{"formula": "CuCs2P", "sg": "#63", "xc": "r2SCAN+rVV10", "K0 [GPa]": 23}
{"formula": "AlBeZnLiS4", "sg": "#82", "case": "(100) slab", "xc": "r2SCAN meta-GGA", "surface energy per unit area [J m-2]": 0.8}
{"formula": "CdPoO3", "sg": "#148", "xc": "r2SCAN meta-GGA", "volume per atom [Å³/atom]": 15}
{"formula": "Na7EuBe8SiO32As7", "sg": "#82", "case": "(110) slab", "xc": "r2SCAN meta-GGA", "remark": "may be polar", "surface energy per unit area [J m-2]": 1.1}
{"formula": "PdSr4O5", "sg": "#87", "xc": "r2SCAN meta-GGA", "volume per atom [Å³/atom]": 16}
{"formula": "CuIrSc2", "sg": "#225", "xc": "r2SCAN meta-GGA", "formation energy per atom [eV atom⁻¹]": -0.7}
{"formula": "BiAlB2O6", "sg": "#5", "xc": "GLLB-SC", "band gap calculated with the GLLB-SC functional [eV]": 7.06}
{"formula": "Co8N", "sg": "Fm-3m", "xc": "r2SCAN meta-GGA", "formation energy per atom [eV atom⁻¹]": 0.1}
{"formula": "Ba7CuAl17Se32", "sg": "P1", "xc": "r2SCAN meta-GGA", "shear modulus μ [GPa]": 19, "modulus of elasticity in tension [GPa]": 47}
{"formula": "NaLi10Ca4NbSi4S20", "sg": "I222", "xc": "r2SCAN+rVV10", "shear modulus μ [GPa]": 21, "modulus of elasticity in tension [GPa]": 55}
{"formula": "scheelite-type VLuO4", "sg": "#88", "case": "ion: Lu, by: vacancy, directions: 3", "xc": "a search for hops corrected in HSE06 (with a learned potential, which alone relaxed some or all structures)", "HSE06 hybrid-functional 3D percolation barrier for lutetium vacancy hopping [eV]": 2.91}
{"formula": "ScHfVAl3", "sg": "R3m", "xc": "r2SCAN meta-GGA", "shear modulus μ [GPa]": 89, "modulus of elasticity in tension [GPa]": 210}
{"formula": "Zn15Ti16OsO48", "sg": "R3", "xc": "r2SCANh", "volume per atom [Å³/atom]": 10}
{"formula": "MnCaTeO6", "sg": "#149", "xc": "r2SCAN+U", "calculated Eg^dir [eV]": 3.08}
{"formula": "In3Dy4TlSe8", "sg": "#166", "xc": "HSE06 hybrid DFT", "remark": "4f levels left out", "calculated band gap [eV]": 1.2}
{"formula": "Sc2CuCsSe4", "sg": "#63", "xc": "r2SCAN+rVV10", "K0 [GPa]": 55}
{"formula": "La14NaKGe7Te8", "sg": "#160", "xc": "r2SCAN meta-GGA", "theoretical density [g cm⁻³]": 5.67, "ΔE vs. competing phases [meV/atom]": 35, "cohesion energy [eV atom⁻¹]": 4.74, "total density of states (TDOS) at EF [per eV per atom]": 0.08}
{"formula": "TaOI3", "sg": "#193", "xc": "r2SCAN+rVV10", "K0 [GPa]": 20}
{"formula": "Th2C", "sg": "#166", "xc": "r2SCAN+rVV10", "theoretical density [g cm⁻³]": 10.71, "cohesion energy [eV atom⁻¹]": 7.07, "total density of states (TDOS) at EF [per eV per atom]": 0.752}
{"formula": "AlPdTe2", "sg": "#164", "xc": "r2SCAN+rVV10", "formation energy per atom [eV atom⁻¹]": -0.4}
{"formula": "Lu5Bi3S12", "sg": "P21/m", "xc": "r2SCAN+rVV10", "formation energy per atom [eV atom⁻¹]": -1.5}
{"formula": "Rh3Al", "sg": "I4/mmm", "xc": "r2SCAN meta-GGA", "formation energy per atom [eV atom⁻¹]": -0.5}
{"formula": "Au8PdRh6Ru9", "sg": "#157", "xc": "r2SCAN meta-GGA", "theoretical density [g cm⁻³]": 14.85, "ΔE vs. competing phases [meV/atom]": 61, "cohesion energy [eV atom⁻¹]": 4.99, "total density of states (TDOS) at EF [per eV per atom]": 0.89}
{"formula": "Sc3KS5", "sg": "#11", "xc": "r2SCAN+rVV10", "theoretical density [g cm⁻³]": 2.73, "cohesion energy [eV atom⁻¹]": 5.36}